{"formula": "BaBrClH", "sg": "Pm", "case": "+1% (001) biaxial strain, out-of-plane dimension fixed", "xc": "r2SCAN", "elastic strain energy [meV/atom]": 1.134, "direction-averaged in-plane stress σip (positive for tension) [GPa]": 0.655}
{"formula": "CsInW2O8", "sg": "P-3m1", "case": "-3% biaxial strain in the (10-10) plane", "xc": "PBEsol", "elastic strain energy [meV/atom]": 5.630, "direction-averaged in-plane stress σip (positive for tension) [GPa]": -1.539}
{"formula": "Cu2HgSe3SnTe", "sg": "Cm", "case": "(010)-plane biaxial strain: -0.5%", "xc": "HSE06", "elastic strain energy [meV/atom]": 0.393, "direction-averaged in-plane stress σip (positive for tension) [GPa]": -0.481}
{"formula": "β1-AlCu3", "sg": "Fm-3m", "case": "under uniaxial strain of +2% in the [001] direction", "xc": "mBEEF", "remark": "doubtful: the k-mesh, or the interpolation on it, may be too coarse", "elastic strain energy [meV/atom]": 0.224, "uniaxial stress (tension positive) [GPa]": -0.413}
{"formula": "KRbS4Sb2", "sg": "C2", "case": "(001)-plane biaxial strain: +0.8%", "xc": "PBEsol", "elastic strain energy [meV/atom]": 0.356, "direction-averaged in-plane stress σip (positive for tension) [GPa]": 0.229}
{"formula": "InSTl", "sg": "Cmcm", "case": "(001)-plane biaxial strain: -2.4%", "xc": "PET-OMAD-S (machine-learned potential)", "elastic strain energy [meV/atom]": 8.284, "direction-averaged in-plane stress σip (positive for tension) [GPa]": -2.220}
{"formula": "Mg2SSe", "sg": "R-3m", "case": "-3% (0001) biaxial strain, out-of-plane dimension fixed", "xc": "LDA", "elastic strain energy [meV/atom]": 19.67, "direction-averaged in-plane stress σip (positive for tension) [GPa]": -6.090}
{"formula": "B4P3Sb", "sg": "Amm2", "case": "under uniaxial strain of +1.5% in the [001] direction", "xc": "PBEsol", "elastic strain energy [meV/atom]": 2.327, "uniaxial stress (tension positive) [GPa]": 3.902}